Calculated properties

compound & symmetry & method & remark & ΔE$_f$ [eV per atom] \\
\hline
In$_4$CdSb$_4$S & R3m & TM & - & -0.11 \\
ZnCo$_4$Nb$_3$ & R$\bar{3}$m & r2SCAN+rVV10 & - & -0.15 \\
Ba2CaSrTaNbO9 & P3m1 & r2SCAN+D3(BJ) & - & -3.20 \\
In$_2$AuAg$_3$Y$_2$ & P$\bar{4}$m2 & HSE & - & -0.53 \\
PdTiZr & Cmcm & HSE & - & -0.50 \\
SnCdPb$_2$Se$_4$ & R$\bar{3}$m & GGA-PBEsol & - & -0.49 \\
ordered Rb$_2$S$_{0.5}$Se$_{0.5}$ & R$\bar{3}$m & GGA-PBEsol & - & -1.05 \\
ZrPtCu2 & P4/mmm & r²SCAN & - & -0.32 \\
MoNb$_4$C$_2$N$_3$ & P$\bar{6}$m2 & r2SCAN+SOC & - & -0.91 \\
Mo$_4$C$_3$ & Cmmm & r²SCAN & - & -0.06 \\
Ga$_4$GeAs$_2$Se & I$\bar{4}$2m & r²SCAN & - & -0.41 \\
Pb$_3$Pt$_4$Ti$_4$Si & Amm2 & GGA-PBEsol & - & -0.62 \\
PdBaAs & P$\bar{6}$m2 & GGA-PBEsol & - & -0.95 \\
Al$_2$GaP$_3$ & P31m & r²SCAN & - & -0.67 \\
In2Ga2PSb3 & P3m1 & GGA-PBEsol & - & -0.04 \\
FeYOSe$_2$ & C2/m & r²SCAN & doubtful & -1.78 \\
ZrHfCa$_2$P$_4$ & P2/m & PET-OMat-S (machine-learned potential) & - & -1.28 \\
Ag6Zn & C2/m & SG4 & - & -0.02 \\
SrHN & Pnma & SCAN+rVV10 & - & -0.89 \\
RbCaSbCl6 & P312 & DFT-LDA & doubtful: it relaxed to a cell whose proportions differ from the given one's by over 8% & -1.90 \\
BiIn$_2$Ni$_4$Ti$_4$Sb & I$\bar{4}$ & r²SCAN & - & -0.46 \\
VTlTe$_3$ & C222$_1$ & vdW-DF-cx & doubtful: it includes the strain energy of another functional's geometry & -0.23 \\
In$_3$AuTa$_4$ & P4/mmm & GGA-PBEsol & - & 0.12 \\
V$_7$Ge & Pm$\bar{3}$ & r2SCAN+SOC & - & -0.21 \\
Au$_5$Pt & Cmmm & HSE & - & 0.00 \\
ordered Sc$_{0.5}$Ga$_{0.5}$N & R3m & GGA-PBEsol & - & -1.08 \\
PtCu$_3$Mo$_4$ & Fmm2 & DFT-LDA & doubtful: it includes the strain energy of another functional's geometry & 0.09 \\
Ca2PtAu3 & R-3m & DFT-LDA & - & -0.76 \\
InRu$_2$Hf & P4/mmm & GGA-PBEsol & - & -0.41 \\
Rh$_5$W$_3$ & Amm2 & r2SCAN+SOC & - & -0.18 \\
Ga$_7$P$_3$N$_2$Sb$_2$ & R3m & r²SCAN & - & -0.13 \\
PbGe$_5$ & P3m1 & GGA-PBEsol & - & 0.15 \\